MoSi2 [I4/mmm], ideal stoichiometry
functional: r²SCAN + transition-state theory with r²SCAN vibrations
remark: this method missed its lab check on diffusion in compounds; uses lower magnetic states in which it wasn't relaxed; may not be converged with the cell's size; a lower path may exist
Arrhenius activation energy of the basal-plane mass-transport diffusion coefficient of complete formula units (not a tracer coefficient) at 300 °C: 6.97 eV
log10 of the mass-transport (not tracer) diffusion coefficient of whole formula units in cm²/s at 100 °C in the basal plane: -92.5
log10 of the mass-transport (not tracer) diffusion coefficient of whole formula units in cm²/s at 300 °C in the basal plane: -59.7
log10 of the mass-transport (not tracer) diffusion coefficient of whole formula units in cm²/s at 400 °C in the basal plane: -50.6
pre-exponential factor of the net-transport (non-tracer) diffusion coefficient of whole formula units in the basal plane: 40 cm²/s
diffusional activation volume, net transport of stoichiometric formula units rather than tracer, in-plane (basal): 1.25 atomic volumes

AlIr [Pm-3m], 0.2 atomic percent excess iridium
functional: PBEsol + transition-state theory with r²SCAN vibrations
remark: the same calculation in r2SCAN missed its lab check on diffusion in compounds; pairs of vacancies form at almost no cost in this crystal; a lower path may exist
activation energy for net-transport (non-tracer) diffusion of whole formula units at 300 °C: 3.34 eV
log10 D of whole formula units (D in cm²/s, net transport, not tracer) at 100 °C: -47.7
log10 D of whole formula units (D in cm²/s, net transport, not tracer) at 300 °C: -32.0
log10 D of whole formula units (D in cm²/s, net transport, not tracer) at 400 °C: -27.6
D_0 for net transport of whole formula units (not tracer): 0.002 cm²/s

Al3Hf [I4/mmm], 0.2 at.% excess Hf, D022 structure
functional: r²SCAN + transition-state theory with r²SCAN vibrations
remark: this method missed its lab check on diffusion in compounds; a lower path may exist
E_a(D_f.u., ∥ c, 300 °C) for net transport of whole formula units, non-tracer: 3.37 eV
log10 of the mass-transport (not tracer) diffusion coefficient of whole formula units in cm²/s at 100 °C along the c axis: -47.8
log10 of the mass-transport (not tracer) diffusion coefficient of whole formula units in cm²/s at 300 °C along the c axis: -32.0
log10 of the mass-transport (not tracer) diffusion coefficient of whole formula units in cm²/s at 400 °C along the c axis: -27.6
pre-exponential term of the formula-unit diffusion coefficient for net transport in the c direction (not a tracer diffusivity): 0.005 cm²/s
activation volume of the effective mass-transport diffusion coefficient of complete formula units, non-tracer, ∥ c: 0.78 atomic volumes